r²SCAN+rVV10 run on Hf2VTe6 in P-1, Cr incorporated on the vanadium sublattice, 1 out of 4 finished: density of electronic states g(E) within roughly 0.4 eV on either side of the Fermi level = 0.368 states/eV per atom, spin polarization P close to the Fermi level = 42.35 %, total magnetic moment per cell = 7.771 μ_B, maximum site-projected spin moment = 3.244 μ_B
r²SCAN run on FePdP in P4/nmm finished: density of electronic states g(E) within roughly 0.4 eV on either side of the Fermi level = 0.865 states/eV per atom
r²SCAN run on Ta4WC2N3 in Cm, neutral Ta vacancy (next to 3 C and 3 N), 30-atom simulation cell finished: density of electronic states g(E) within roughly 0.4 eV on either side of the Fermi level = 0.281 states/eV per atom
WC run on Mg2Fe3P in R-3m (remark: not the ground state) finished: density of electronic states g(E) within roughly 0.4 eV on either side of the Fermi level = 0.770 states/eV per atom, spin polarization P close to the Fermi level = -33.45 %, maximum site-projected spin moment = 1.611 μ_B